DFT results

| crystal | system | functional | remark | distance from Si to its nearest bonded Cl neighbour [Å] | longest Si–Cl bond length [Å] | bond length d(Si-Si) [Å] | vertical position with respect to the top non-H surface atom prior to adsorption [Å] |
|---|---|---|---|---|---|---|---|
| hydroxylated wurtzite ZnO(0001), with 5.6 bridging OH per nm² | Si atom (in Cl5Si2; bonded to 3 Cl and Si) of reacted Si2Cl6 (split into Cl5Si2 (on O) and Cl (on Zn)), coverage 0.92 per nm² | r²SCAN+rVV10 | the slab has an unscreened polarization field; other products may be lower | 2.04 | 2.08 | 2.34 | 2.8 |
| clean (110) surface of GaAs | Si atom (in Cl5Si2; bonded to 3 Cl and Si) of reacted Si2Cl6 (split into Cl5Si2 (on As) and Cl (on Ga)), at a coverage of 0.74/nm² | r²SCAN+rVV10 | other products may be lower | 2.02 | 2.09 | 2.37 | 3.0 |